When LiO2Sc (No. 141) is calculated with hybrid DFT (HSE06), the calculated VBM–CBM gap is 5.82 eV.

We ran DFT-PBE on Co3La4Ni (No. 25) and found that its average volume per atom is 22.7 Å³ per atom.